Simulation summary

With SOGGA, we obtain for Cd₃HgSb₄As₂P₂ (space group No. 8) an enthalpy of formation of 0.12 eV atom⁻¹.
With PBEsol, we obtain for Cs₂ThAu₂Se₄ (space group No. 12) an enthalpy of formation of -1.06 eV atom⁻¹.